PW91 run on CdMg4S5 in R3m finished: m_e* = 0.24 m_0
r2SCAN run on NbNiAl₂ in #119, ε_biax = +1.5% in the (001) plane finished: atomic volume = 14.7 Å3/atom
PBEsol run on Mg₂ZnO₃ in #164 finished: total (electronic + ionic) dielectric constant = 13.8
HSE06@PBE run on HfZrGe₂O₈ in #25 finished: calculated smallest valence-to-conduction band gap at the same k-point = 2.424 eV
PBE run on cubic KSF, +1.6% strain along [001], no Poisson relaxation finished: m_e* = 0.58 m_0
PBE run on CsCl-type CsBr in Pm-3m finished: atomic volume = 42.4 Å3/atom
r2SCAN+rVV10 run on Mg2SSe in P-4m2, +1% biaxial strain in the (001) plane finished: atomic volume = 24.2 Å3/atom
PBE run on Li6ZnO4 in P42/nmc, +1% biaxial strain in the (001) plane finished: unit-cell parameter a = 6.635 Å, lattice constant c = 4.657 Å, volumetric mass density = 2.771 g/cc, mean nearest-neighbor separation = 1.951 Å, shortest bond length from O to its first coordination sphere = 1.922 Å, longest O–neighbour distance in the first coordination sphere = 2.132 Å
optB88-vdW run on CdZn₂S₂Se in #119, ε_[100] = -1%, uniaxial finished: ΔE vs. the undeformed cell = 0.464 meV atom⁻¹, σ (uniaxial, tension positive) = -0.653 GPa
PBEsol run on CrHI in #194, at the lattice parameters of VHI finished: calculated band-gap energy = 0.00 eV
r2SCAN run on MgCu₂ in #139 finished: average DOS within approximately ±0.2 eV of the Fermi level = 0.319 states/eV per atom, mean Fermi speed = 10.41 10⁵ m/s
PBEsol run on Ga₂Al₄PAs₅ in #156 (remark: without LO-TO splitting) finished: maximum zone-center phonon frequency (no LO-TO splitting) = 432 1/cm